1. CoPt2Cu in No. 119: PBEsol Drude plasma energy (along c) 4.085 eV, resistivity times mean free path, ρλ (mean over directions) 8.522 10⁻¹⁶ Ω m², resistivity times mean free path, ρλ (in the basal plane) 7.539 10⁻¹⁶ Ω m², resistivity times mean free path, ρλ (along c) 11.53 10⁻¹⁶ Ω m²